Computed values

Compound  Symmetry  System  Functional  Remark  Result
YPd<sub>4</sub>Au  F-43m  Au-197 Mossbauer data  r²SCAN  -  quadrupole splitting (Au) 0.00 mm/s
cubic tin(IV) pyrophosphate  Pa-3  -  r²SCAN  -  shear modulus 23.9 GPa; Young's modulus 67.1 GPa; Poisson ratio 0.40; density 3.43 g/cm³; hydrostatic bulk modulus 117 GPa; universal anisotropy index 9.3
Ti5RuIr4  P4/mmm  -  r²SCAN  -  states at the Fermi level per eV per atom of its element (Ti 3d) 1.05; states at the Fermi level per eV per atom of its element (Ru 4d) 0.33; states at the Fermi level per eV per atom of its element (Ir 5d) 0.67
Sc<sub>2</sub>Pd<sub>6</sub>Al  R-3m  -  r²SCAN  -  mean interband ε2 from 800 to 2500 nm 23
RaPdPoO<sub>6</sub>  P312  -  r²SCAN  -  electron density of states mass 1.9 m_e; effective density of conduction states at 300 K 6.6e+19 per cm³; distance to the next conduction band 0.65 eV; hole mass 6.8 m_e; hole density of states mass 13 m_e; effective density of valence states at 300 K 1.1e+21 per cm³
Li2NbOF5  C2  -  r2SCAN shifted to the HSE06 gap  -  refractive index at 589 nm (along c) 1.43; refractive index at 589 nm (perpendicular to the bc plane) 1.43; refractive index at 589 nm (along b) 1.56
NiPdCuGa  I-4m2  -  r²SCAN  -  volume 12.6 Å³/atom
PtIn6Ga2O8  Fm-3m  -  r²SCAN  -  electron density of states mass 0.14 m_e; effective density of conduction states at 300 K 1.3e+18 per cm³; distance to the next conduction band 3.12 eV; hole mass 5.5 m_e; hole density of states mass 29 m_e; effective density of valence states at 300 K 3.9e+21 per cm³
Ga<sub>7</sub>Al<sub>3</sub>  C2/m  -  r²SCAN  -  unscreened plasma energy of free electrons 11.40 eV; least unscreened plasma energy over polarisations 10.68 eV; lowest plasmon 14.23 eV; plasmonic quality −ε1/ε2 at 633 nm 3.4; sunlight absorbed by an opaque piece 6 %; daylight through a 10 nm film 8 %
Cs<sub>3</sub>AmF<sub>7</sub>  Cm  -  r2SCAN shifted to the HSE06 gap  -  refractive index at long wavelengths 1.50; electronic permittivity 2.24; refractive index at 589 nm 1.51; birefringence at long wavelengths 0.016; birefringence at 589 nm 0.018; Abbe number 56
SrSnSe<sub>2</sub>F  P4/nmm  -  r²SCAN  -  unscreened plasma energy of free electrons 3.80 eV; least unscreened plasma energy over polarisations 0.08 eV; lowest plasmon 3.23 eV; interband onset 1.08 eV; width of clear window above plasmon 0.00 eV; sunlight absorbed by an opaque piece 64 %
Pd<sub>2</sub>BiAs  R-3m  -  r²SCAN  -  volume 19.9 Å³/atom
Nb<sub>2</sub>PtAu<sub>2</sub>  Immm  -  r²SCAN  -  formation energy -0.35 eV/atom
Co3Ni7  Amm2  -  r²SCAN  metallic, and in good metals electrons carry most of the heat  bulk over shear modulus 2.06; longitudinal sound speed 6.25 km/s; transverse sound speed 3.39 km/s; mean sound speed 3.79 km/s; Debye temperature 513 K; minimum lattice thermal conductivity 1.5 W/(m K)
MgHf  P4/nmm  -  r²SCAN  -  interband ε2 (0.5 eV) 22; interband ε2 (0.75 eV) 35; interband ε2 (1 eV) 41; interband ε2 (1.25 eV) 36; interband ε2 (1.5 eV) 36; interband ε2 (2 eV) 31
YIrPdGe<sub>2</sub>  I-4m2  -  r²SCAN  -  states at Fermi level with spin-orbit coupling 0.54 per eV per atom